According to transition-state theory on HSE06-D3(BJ)//r2SCAN+rVV10, the reaction Ge (adatom) + Al (top layer) → Ge (top layer) + Al (adatom) (an adatom's exchange into the top layer) on clean AlN (11-20) (A = 1.07 nm² per surface cell) (remark: not checked against measurements; a higher saddle may lie on the way) has a log10 of the rate constant of crossing the barrier in s⁻¹ (1100 °C) of 3.4, a log10 of the rate constant of crossing the barrier in s⁻¹ (1350 °C) of 4.9 and a log10 of the rate constant of crossing the barrier in s⁻¹ (1600 °C) of 6.0. According to r2SCAN-D4//ωB97X-D3(BJ), the gas-phase dissociative electron attachment e⁻ + W(OH)4 → W(OH)3 + OH⁻ (remark: not checked against measurements; a ground state's spin is unsure) has a thermochemical threshold energy at 0 K of 2.82 eV. At the r2SCAN level, an O atom (bonded to 3 Ga; 2.96 Å from the defect) at an O vacancy holding two H (charge 0; as two H on metals; the missing O was bonded to 1 In and 2 Ga; nearest metals Ga at 1.9 Å, Ga at 2.0 Å, In at 2.2 Å, In at 3.2 Å and Ga at 3.2 Å) in In-Ga-O in the amorphous phase (In:Ga at. ratio 1:1) (remark: not checked against measurements; a learned potential made the glass; with the core hole its sign may differ) shows an initial-state O 1s binding-energy shift (relative to its element's mean in the defect-free film) of 0.42 eV and an initial-state O 1s binding-energy shift (relative to the same atom without the defect) of -0.05 eV. According to RPBE//r2SCAN+rVV10, the etch reaction 1/2 Cr2O3(s) + 3 Hacac(g) → Cr(acac)3(g) + 1.5 H2O(g) of crystalline Cr₂O₃ (R-3c) (remark: only r2SCAN+rVV10 has a lab check's verdict) has an overall reaction energy per atom removed of -0.52 eV. At the r2SCAN+rVV10 level, single Ca atom on freestanding graphene with a divacancy whose 4 edge carbons each bind a single H (remark: this method missed its lab check) shows a binding energy (at its deepest site, against the free atom, positive if bound) of 1.66 eV, an energy relative to the free atom (at the transition state for passing through) of 0.57 eV, an energy relative to bulk Ca (at its deepest site) of 0.58 eV, an energy relative to bulk Ca (at the transition state for passing through) of 2.80 eV, an energy relative to an adatom on the pristine sheet (at its deepest site) of -0.46 eV and an energy relative to an adatom on the pristine sheet (at the transition state for passing through) of 1.76 eV. At the RPBE level, manganese at the coincidence-lattice interface of iridium (111) with the titanium-terminated (111) face of TiN (one solute atom per 1.02 nm², with TiN strained 0.8% and 0.8% to fit a 16:13 surface-cell match at 13.9° rotation) (remark: the same calculation in r2SCAN missed its lab check; an idealized interface, with no sites tried inside the TiN; the conductor would break within itself first) shows a Rice-Wang change in the work of separation per solute atom (negative if embrittling) (solute on the TiN fracture surface) of 1.30 eV. At the harmonic transition-state theory on optB88-vdW//rev-vdW-DF2 level, the dissociation of CHCHCH* into CHCCH* and H* on Si-terminated hexagonal MoSi₂(10-11) (remark: the same calculation in rev-vdW-DF2 missed its lab check on barriers) shows a log10 of the forward rate constant in s⁻¹ (200 °C) of 0.1, a log10 of the forward rate constant in s⁻¹ (300 °C) of 2.4, a log10 of the forward rate constant in s⁻¹ (400 °C) of 4.0 and a log10 of the backward rate constant in s⁻¹ (300 °C, per site at unit coverages) of 3.9. At the RPBE//rev-vdW-DF2 level, bond cleavage in CH₂OH* yielding CHOH* + H* on ε-TaN(10-11) terminated by N atoms (remark: not checked against measurements) shows a reaction energy (each species adsorbed separately) of -0.53 eV.